First-principles data

We ran PBEsol on Zr2PbSiO8 (I-4m2) and found that its formation energy per atom is -2.56 eV/atom.
When trigonal Mg3SnSi2N6 (P31m) is calculated with PET-OMat-S+D3(BJ) (machine-learned potential), the formation energy per atom is -0.85 eV/atom.
Measurements on CdS (P63mc) find a formation enthalpy of -161.9 kJ/mol (greenockite, 298.15 K). When hexagonal CdS is calculated with MACE-MPA-0 (machine-learned potential), the formation energy per atom is -0.65 eV/atom.
We ran LDA on a 2D sheet of monoclinic TaPtS3Se (Pm) (thickness 1 layer) and found that its formation energy per atom is -0.71 eV/atom.
We ran MACE-MPA-0+D3(BJ) (machine-learned potential) on trigonal ordered In0.25Ga0.75Te0.125Se0.875 (P3m1) and found that its formation energy per atom is -0.52 eV/atom.
We ran SCAN on Ti2Cu12AlNi (Fmm2) (remark: doubtful: it includes the strain energy of another functional's geometry) and found that its formation energy per atom is -0.08 eV/atom.
We ran LDA on trigonal ordered GaTe0.25Se0.75 (P3m1) (remark: doubtful: it includes the strain energy of another functional's geometry) and found that its formation energy per atom is -0.46 eV/atom.
When a 2D sheet of rhombohedral InSbTe3 (R3m) (thickness 1 layer) is calculated with PET-OMat-S (machine-learned potential) (remark: doubtful: it includes the strain energy of another functional's geometry), the formation energy per atom is -0.19 eV/atom.